Simulation summary

bare (111)-oriented bixbyite In$_2$O$_3$ surface, etch step *OH + *OH → *O + H2O(g) (H2O forming from OH and a neighbouring OH; once the site has reacted with 2 HCl), 1.78 nm² surface cell by r2SCAN+rVV10 (remark: not checked against measurements; other bonds change too; the initial surface may have a lower form) => reaction energy (to the separated products, at the best site found) 2.24 eV
Ge(110) with every top Ge atom bearing a single F, etch step (*Ge)(*GeF)GeF2 + F(g) → (*Ge)GeF3 + *GeF• (F• breaking the Ge-Ge chain bond; once the site has reacted with 1 F2), 1.36 nm² surface cell by HSE06-D3(BJ)//r2SCAN+rVV10 (remark: not checked against measurements) => energy change from the separated reactants to the product -3.04 eV, ΔE$_{rxn}$ (separated reactants → product, most favourable site found) -3.08 eV
ZrI$_2$* → ZrI* + I* on the Al-terminated D0₂₃ ZrAl$_3$(110) surface by RPBE//rev-vdW-DF2 (remark: this method puts whole depositions too far uphill) => ΔE$_{rxn}$ (species adsorbed separately) -0.04 eV
reaction NiCl$_2$* → NiCl* + Cl* on Ni-terminated δ-Ni$_2$Si(100) (axes b < a < c) precovered with 13.4 Si per nm², surface cell area 1.05 nm² by RPBE//rev-vdW-DF2 (remark: this method puts whole depositions too far uphill; the surface itself rearranges; it may split as it lands) => ΔE$_{rxn}$ (species adsorbed separately) -0.80 eV
H-loss step SiH$_3$I* → SiH$_2$I* + H* on the ScSi(010) slab (Sc/Si-terminated, bulk cell edges c < a < b) by optB88-vdW//rev-vdW-DF2 (remark: not checked against measurements; a pose with a barely broken bond is lower; a bond is so stretched that an adsorbate may be little more than its pieces) => ΔE$_{rxn}$ (species adsorbed separately) -0.61 eV
SiCl$_2$F* → SiCl$_2$* + F* on Co/Si-terminated CoSi$_2$(110) by optB88-vdW//rev-vdW-DF2 (remark: not checked against measurements) => ΔE$_{rxn}$ (species adsorbed separately) 0.26 eV
the reaction N2O* → N2* + O* on Mo(110) precovered with 1.7 C6H6 per nm², 1.75 nm² cell by rev-vdW-DF2 (remark: not checked against measurements; an adsorbed state may be short-lived; it may split as it lands) => ΔE$_{rxn}$ (species adsorbed separately) -3.20 eV
decomposition of Si$_2$H$_6$* to SiH$_3$SiH$_2$* + H* over Ni/Si-terminated NiSi(111) in the presence of coadsorbed PF$_3$ (2.6 nm⁻²), surface cell area 1.16 nm² by RPBE//rev-vdW-DF2 (remark: not checked against measurements) => ΔE$_{rxn}$ (species adsorbed separately) -0.94 eV
pristine IrO$_2$(110) surface, etch step *OH + *OH → *O + H2O(g) (H2O forming from OH and a neighbouring OH; once the site has reacted with 2 HBr), 1.20 nm² surface cell by r2SCAN+rVV10 (remark: not checked against measurements; a structure isn't fully relaxed; the initial surface may have a lower form) => E$_{rxn}$ to the isolated products 3.79 eV
Al–ligand bond scission on Al-terminated Ni2Al3(10-11) (Al(N(CH3)2)Cl2* → AlCl2* + N(CH3)2*) by optB88-vdW//rev-vdW-DF2 (remark: this method puts whole depositions too far uphill) => ΔE$_{rxn}$ (species adsorbed separately) 0.39 eV
amorphous Si3N4 with 4.3 NH2 and 4.3 NH per nm², etch step (*N)2SiF2 + HF(g) + H2O(g) → (*N)SiF3 + *NH + H2O(g) (HF breaking the Si-N back bond, with H2O as the proton's relay; once the site has reacted with 1 HF), at the Si that starts bonded to F at 1.59, F at 1.60, N at 1.71 and N at 1.73 Å, whose 1.71 Å bond breaks, 1.16 nm² cell by r2SCAN+rVV10 (remark: not checked against measurements; one patch of a glass that a learned potential made; one site of one small amorphous model; the surface is metastable, as it has a lower form) => ΔE$_r$ for the most favorable site identified (isolated reactants → isolated products) -1.50 eV
formation of C* and F* from surface-bound CF on the (0001) facet of Ru with preadsorbed I at an areal density of 5.9 nm⁻², surface cell area 1.02 nm² by rev-vdW-DF2 (remark: not checked against measurements) => ΔE$_{rxn}$ (species adsorbed separately) -0.15 eV
amorphous phase of Hf$_2$Si$_2$O$_5$N$_2$, reaction Hf-O + NH3 → Hf-NH2 + H-O of one molecule with one Hf-O bond, at one 2.33 Å bond taken as typical, where the attacked hafnium bonds to 5 O and 2 N and the departing oxygen to 1 Si and 2 Hf, making angles of 87° and 108° with the bond by r2SCAN on r2SCAN+rVV10 geometries (remark: the same calculation in r2SCAN+rVV10 missed its lab check on reaction energies; a learned potential made the glass; other bonds change too; the search is unsure in glasses with a metal; the attacked bond doesn't fully break) => reaction energy relative to the gas-phase molecule and the pristine glass (negative = exothermic) 1.22 eV
hydroxylated monoclinic HfO$_2$(001) surface bearing 7.6 bridging OH/nm², etch step *Hf + *OH + HF(g) + NH3(g) → *Hf-F + H2O(g) + NH3(g) (HF turning OH into H2O, with NH3 as the proton's relay), 1.06 nm² surface cell by ωB97M-V//r2SCAN+rVV10 (remark: not checked against measurements; the product is barely a minimum) => ΔE from separated reactants to adsorbed products, prior to desorption -1.48 eV
Si0.5Ge0.5(100)-(2×1), with one F on each dimer atom, etch step (*Ge)GeF3 + F2(g) → *GeF + GeF4(g) (F2 breaking the last Ge-Ge back bond; once the site has reacted with 2 F2), 1.22 nm² cell by RPBE//r2SCAN+rVV10 (remark: not checked against measurements; one random arrangement of the alloy) => net reaction energy including product desorption, relative to the separated reactants -5.65 eV
elementary step CH$_2$CNH* → CH$_2$CN* + H* on the Al/Cu-terminated η2-CuAl(001) surface, with cell axes ordered b < c < a by r2SCAN+rVV10//rev-vdW-DF2 (remark: not checked against measurements) => ΔE$_{rxn}$ (species adsorbed separately) 0.35 eV
the reaction Si2H6* → SiH3SiH2* + H* on Si-terminated Mo3Si(110) precovered with 7.4 Br per nm², 1.35 nm² cell by rev-vdW-DF2 (remark: not checked against measurements; the layer rearranges into a higher form than its reference, and a lower one may exist; an adsorbed state may be short-lived) => ΔE$_{rxn}$ (species adsorbed separately) 0.18 eV
dissociation of adsorbed CHCHCHC into adsorbed CCHCHC and H on Rh(100) by r2SCAN+rVV10//rev-vdW-DF2 (remark: not checked against measurements) => ΔE$_{rxn}$ (species adsorbed separately) -0.52 eV
SiCH3* + H* ⟶ CH4* + Si* over the Si termination of HfSi(210) (axes b < c < a) by r2SCAN+rVV10//rev-vdW-DF2 (remark: not checked against measurements) => ΔE$_{rxn}$ (species adsorbed separately) -0.40 eV
amorphous phase of SnO$_2$, reaction Sn-O + H2 → Sn-H + H-O of one molecule with one Sn-O bond, minimum encountered when sampling such bonds by r2SCAN on r2SCAN+rVV10 geometries (remark: the same calculation in r2SCAN+rVV10 missed its lab check on reaction energies; a learned potential made the glass; the search is unsure in glasses with a metal; reducing the cations instead may be far more favourable; the attacked bond doesn't fully break) => reaction energy relative to the gas-phase molecule and the pristine glass (negative = exothermic) -0.61 eV
the reaction Hf(NH2)CpCl3* → HfCpCl3* + NH2* on Hf/N-terminated HfN(100) by optB88-vdW//rev-vdW-DF2 (remark: this method puts whole depositions too far uphill) => ΔE$_{rxn}$ (species adsorbed separately) 0.10 eV
reaction Ir(CH2CH)(C2H4)(acac)* → Ir(CH2CH)(acac)* + C2H4* on Ir(100), acac: acetylacetonate by optB88-vdW//rev-vdW-DF2 (remark: this method puts whole depositions too far uphill) => ΔE$_{rxn}$ (species adsorbed separately) -0.10 eV
reaction Ti(N(CH3)2)2(Cp)* → Ti(N(CH3)2)2* + (Cp)* on Si/Ti-terminated C54-TiSi2(131) (axes a < b < c) by optB88-vdW//rev-vdW-DF2 (remark: this method puts whole depositions too far uphill) => ΔE$_{rxn}$ (species adsorbed separately) -0.68 eV
the reaction AlCl* → Al* + Cl* on Al/Rh-terminated RhAl(110) precovered with 4.9 AlCl per nm², 1.01 nm² cell by optB88-vdW//rev-vdW-DF2 (remark: this method puts whole depositions too far uphill; an adsorbed state may be short-lived) => ΔE$_{rxn}$ (species adsorbed separately) 1.38 eV